Computed values

r²SCAN+rVV10 predicts that the (001) surface of CsRh2As2 (No. 139) has a surface energy of 0.48 J/m2.
r²SCAN+rVV10 gives the (010) surface of BaPbTi2O6 (No. 38) a surface energy of 1.33 J/m2.
PBE predicts that the (10-10) surface of BaNi (P63/mmc) (no spin) has a surface energy of 0.47 J/m2.
r2SCAN gives the (001) surface of Li4BaNi (No. 125) (non-spin-polarized) a surface energy of 0.37 J/m2.
r2SCAN predicts that the (310) surface of IrZn (No. 221) has a surface energy of 2.14 J/m2.
PBE predicts that the (100) surface of Heusler YCu2In (No. 225) has a surface energy of 1.21 J/m2.
PBE gives the (001) surface of CsLaOs4P4 (No. 123) a surface energy of 0.26 J/m2.
PBE gives the (010) surface of KNi4Se2 (No. 65) (same facet, different termination) a surface energy of 0.49 J/m2.
r²SCAN+rVV10 gives the (001) surface of GdFeO3-type NaPaO3 (same facet, different termination) (remark: may be polar) a surface energy of 1.69 J/m2.
r²SCAN+rVV10 predicts that the (111) surface of YAuTe (No. 216) has a surface energy of 0.58 J/m2.
r2SCAN predicts that the (111) surface of ZrIr5Al2 (No. 123) has a surface energy of 2.77 J/m2.
r2SCAN gives the (103) surface of BaRhGe3 (I4mm) a surface energy of 0.88 J/m2.